{"compound": "Ag5BiO5", "space_group": "C2/m", "system": "+1.6% biaxial strain in the (001) plane", "method": "MACE-MPA-0 (machine-learned potential)", "energy relative to the unstrained structure [meV per atom]": 1.927, "mean in-plane stress σ_∥ (positive = tensile) [GPa]": 1.307}
{"compound": "Li5NBr2", "space_group": "Immm", "system": "+3% biaxial strain in the (001) plane", "method": "DFT-PBEsol", "energy relative to the unstrained structure [meV per atom]": 6.028, "mean in-plane stress σ_∥ (positive = tensile) [GPa]": 1.984}
{"compound": "KTO", "space_group": "Pm-3m, no. 221", "system": "[110]–[001] shear strain: +2.25%", "method": "DFT (LDA)", "energy relative to the unstrained structure [meV per atom]": 1.980, "τ_shear [GPa]": 2.305}
{"compound": "rutile SnO2", "space_group": "P42/mnm", "system": "+0.75% shear strain between [110] and [001]", "method": "PET-OMat-S (machine-learned potential)", "energy relative to the unstrained structure [meV per atom]": 0.200, "τ_shear [GPa]": 0.658}
{"compound": "In3Al2P3As2", "space_group": "R3m", "system": "-3.6% biaxial strain in the (0001) plane", "method": "GFN1-xTB (tight binding)", "energy relative to the unstrained structure [meV per atom]": 23.30, "mean in-plane stress σ_∥ (positive = tensile) [GPa]": -4.388}
{"compound": "selenium", "space_group": "C222_1, no. 20", "system": "+0.5% strain applied along the [100] axis", "method": "rev-vdW-DF2", "energy relative to the unstrained structure [meV per atom]": 0.050, "uniaxial normal stress (compression negative) [GPa]": 0.227}
{"compound": "ordered Sn0.5625Si0.4375", "space_group": "P3m1, no. 156", "system": "(0001) plane strained biaxially by +1.5%", "method": "GFN1-xTB (tight binding)", "energy relative to the unstrained structure [meV per atom]": 2.615, "mean in-plane stress σ_∥ (positive = tensile) [GPa]": 1.142}
{"compound": "Zr4Ti4CuAg3", "space_group": "Cm, no. 8", "system": "(010) plane strained biaxially by -1.5%", "method": "PET-OMat-S (machine-learned potential)", "energy relative to the unstrained structure [meV per atom]": 3.777, "mean in-plane stress σ_∥ (positive = tensile) [GPa]": -2.127}
{"compound": "famatinite-type In0.75Ga0.25As", "space_group": "I-42m, no. 121", "system": "-3% strain applied along the [001] axis", "method": "DFT-PBEsol", "energy relative to the unstrained structure [meV per atom]": 3.727, "uniaxial normal stress (compression negative) [GPa]": -1.443}
{"compound": "magnesium hexafluorotitanate", "space_group": "P-31c, no. 163", "system": "+1.5% strain applied along the [0001] axis", "method": "PET-MAD-S 1.6 (machine-learned potential)", "energy relative to the unstrained structure [meV per atom]": 0.843, "uniaxial normal stress (compression negative) [GPa]": 1.498}
{"compound": "Pb5STe4", "space_group": "R-3m", "system": "+2.25% biaxial strain in the (11-20) plane", "method": "GFN1-xTB (tight binding)", "energy relative to the unstrained structure [meV per atom]": 15.54, "mean in-plane stress σ_∥ (positive = tensile) [GPa]": 3.720}
{"compound": "In2HfSiO7", "space_group": "Cm", "system": "+0.8% uniaxial strain along [001]", "method": "DFT-PBEsol", "energy relative to the unstrained structure [meV per atom]": 0.224, "uniaxial normal stress (compression negative) [GPa]": 0.827}
{"compound": "LiBGeO4", "space_group": "I-4, no. 82", "system": "(110) plane strained biaxially by +1%", "method": "DFT-PBEsol", "energy relative to the unstrained structure [meV per atom]": 0.904, "mean in-plane stress σ_∥ (positive = tensile) [GPa]": 1.835}
{"compound": "ordered In0.5Ga0.5P", "space_group": "P3m1, no. 156", "system": "(0001) plane strained biaxially by -1.5%", "method": "MACE-MPA-0 (machine-learned potential)", "energy relative to the unstrained structure [meV per atom]": 4.894, "mean in-plane stress σ_∥ (positive = tensile) [GPa]": -2.240}
{"compound": "ordered Sn0.125Ge0.125Si0.75", "space_group": "I-4, no. 82", "system": "(100) plane strained biaxially by +1.2%", "method": "MACE-MPA-0 (machine-learned potential)", "energy relative to the unstrained structure [meV per atom]": 2.471, "mean in-plane stress σ_∥ (positive = tensile) [GPa]": 1.446}
{"compound": "Ca2AuO2Cl", "space_group": "R-3m, no. 166", "system": "(0001) plane strained biaxially by -2%", "method": "MS0", "energy relative to the unstrained structure [meV per atom]": 6.788, "mean in-plane stress σ_∥ (positive = tensile) [GPa]": -2.718}
{"compound": "Li3NbS2Se2", "space_group": "Cmm2, no. 35", "system": "(100) plane strained biaxially by -0.8%", "method": "DFT-r2SCAN", "energy relative to the unstrained structure [meV per atom]": 0.404, "mean in-plane stress σ_∥ (positive = tensile) [GPa]": -0.217}
{"compound": "TiGeSe", "space_group": "P4/nmm, no. 129", "system": "+1% strain applied along the [100] axis", "method": "DFT-r2SCAN", "energy relative to the unstrained structure [meV per atom]": 0.939, "uniaxial normal stress (compression negative) [GPa]": 1.861}
{"compound": "ordered ZrTa0.5Nb0.5Ge", "space_group": "Immm, no. 71", "system": "(001) plane strained biaxially by -2.4%", "method": "PET-OMAD-S (machine-learned potential)", "energy relative to the unstrained structure [meV per atom]": 19.46, "mean in-plane stress σ_∥ (positive = tensile) [GPa]": -7.453}
{"compound": "Sc6In2N", "space_group": "Fm-3m, no. 225", "system": "(111) plane strained biaxially by -1.5%", "method": "PET-OMat-S (machine-learned potential)", "energy relative to the unstrained structure [meV per atom]": 5.206, "mean in-plane stress σ_∥ (positive = tensile) [GPa]": -2.802}
{"compound": "NaS", "space_group": "Cmce", "system": "+0.75% shear strain between [100] and [010]", "method": "PET-OMAD-S (machine-learned potential)", "remark": "doubtful: it relaxed to a cell whose proportions differ from the given one's by over 8%", "energy relative to the unstrained structure [meV per atom]": 0.056, "τ_shear [GPa]": 0.113}
{"compound": "SrIr3Ga2", "space_group": "P6/mmm, no. 191", "system": "[1-100]–[11-20] shear strain: +1.12%", "method": "SG4", "energy relative to the unstrained structure [meV per atom]": 0.582, "τ_shear [GPa]": 0.938}
{"compound": "Sr2HgAsSb", "space_group": "Cmc21", "system": "+1% biaxial strain in the (001) plane, other dimensions held", "method": "BEEF-vdW", "energy relative to the unstrained structure [meV per atom]": 1.623, "mean in-plane stress σ_∥ (positive = tensile) [GPa]": 0.819}
{"compound": "Ti2Co3NiSiGe3", "space_group": "P1, no. 1", "system": "+1% strain applied along the [100] axis", "method": "MACE-MPA-0 (machine-learned potential)", "energy relative to the unstrained structure [meV per atom]": 0.992, "uniaxial normal stress (compression negative) [GPa]": 2.243}
{"compound": "C20H16Br2", "space_group": "P-1, no. 2", "system": "(001) plane strained biaxially by +0.75%", "method": "rVV10", "energy relative to the unstrained structure [meV per atom]": 0.074, "mean in-plane stress σ_∥ (positive = tensile) [GPa]": 0.136, "harmonic mean of the directional hole effective masses [m_e]": 3.894}
{"compound": "In3Al3P5Sb", "space_group": "P3m1", "system": "+3% biaxial strain in the (10-10) plane, other dimensions held", "method": "MACE-MPA-0 (machine-learned potential)", "energy relative to the unstrained structure [meV per atom]": 21.97, "mean in-plane stress σ_∥ (positive = tensile) [GPa]": 4.424}
{"compound": "Ga2TeSe", "space_group": "Ima2", "system": "+3% biaxial strain in the (001) plane, other dimensions held", "method": "DFT-r2SCAN", "energy relative to the unstrained structure [meV per atom]": 13.19, "mean in-plane stress σ_∥ (positive = tensile) [GPa]": 1.904}
{"compound": "orthorhombic barium indate", "system": "+1% strain applied along the [010] axis", "method": "SevenNet-0+D3(BJ) (machine-learned potential)", "energy relative to the unstrained structure [meV per atom]": 0.476, "uniaxial normal stress (compression negative) [GPa]": 0.869}
{"compound": "36H-silicon carbide", "space_group": "P3m1, no. 156", "system": "(0001) plane strained biaxially by -1.5%", "method": "DFT-PBEsol", "energy relative to the unstrained structure [meV per atom]": 8.951, "mean in-plane stress σ_∥ (positive = tensile) [GPa]": -9.514}
{"compound": "CaLiGa3", "space_group": "I-4m2, no. 119", "system": "-4.5% uniaxial deformation along [100], cell otherwise fixed", "method": "PET-OMAD-S (machine-learned potential)", "energy relative to the unstrained structure [meV per atom]": 9.898, "uniaxial normal stress (compression negative) [GPa]": -3.717}
{"compound": "ZnO", "space_group": "P3m1", "system": "+2.4% uniaxial strain along [11-20], other dimensions held", "method": "rigid-ion Morse (force field)", "energy relative to the unstrained structure [meV per atom]": 4.372, "uniaxial normal stress (compression negative) [GPa]": 4.932}
{"compound": "CdGa4Sb4S", "space_group": "R3m", "system": "+2.4% uniaxial strain along [11-20]", "method": "DFT-r2SCAN", "energy relative to the unstrained structure [meV per atom]": 3.919, "uniaxial normal stress (compression negative) [GPa]": 1.897}